{"compound": "ZnSiSb2", "space_group": "I-42d", "method": "optB88-vdW", "mh* (harmonic average over directions) [m_e]": 0.097}
{"compound": "ordered In0.8Al0.2P0.6Sb0.4", "space_group": "No. 119", "method": "DFT-PBEsol", "remark": "doubtful: the gap is so narrow that the bands may be inverted", "mh* (harmonic average over directions) [m_e]": 0.064}
{"compound": "ordered Cs0.5Rb0.5SbS2", "space_group": "No. 5", "method": "vdW-DF-C09", "mh* (harmonic average over directions) [m_e]": 2.152}
{"compound": "Cs2LiSb", "space_group": "No. 63", "method": "DFT-PBEsol", "remark": "doubtful", "mh* (harmonic average over directions) [m_e]": 1.931}
{"compound": "ScTe3Y", "space_group": "No. 11", "method": "DFT-PBEsol", "remark": "doubtful: the gap is so narrow that the bands may be inverted", "mh* (harmonic average over directions) [m_e]": 0.279}
{"compound": "CdO3Zn2", "space_group": "No. 36", "method": "DFT-r2SCAN", "mh* (harmonic average over directions) [m_e]": 0.416}
{"compound": "Pb4SeSnTe4", "space_group": "No. 166", "method": "optB88-vdW", "remark": "doubtful", "mh* (harmonic average over directions) [m_e]": 0.112}
{"compound": "ordered Ga0.4Al0.6As", "space_group": "No. 8", "method": "DFT-PBEsol", "mh* (harmonic average over directions) [m_e]": 0.173}